Simulation summary

crystal, symmetry, method, volume [Å³ per atom]
ScWGe2, No. 62, r2SCAN meta-GGA, 17.3
MgOs2O6, No. 34, HSE06 hybrid DFT, 11.5